Calculated properties

galena (lead sulfide) (space group Fm-3m, no. 225) | PBE+D3 | highest Γ-point phonon frequency including LO-TO splitting 210 cm^-1 | longitudinal-optical (LO) phonon frequency at the Brillouin zone center 210 cm^-1 [measured: zone-centre LO phonon 223 cm⁻¹ (cubic)]
1T-platinum disulfide | r2SCAN+rVV10 | highest Γ-point phonon frequency including LO-TO splitting 344 cm^-1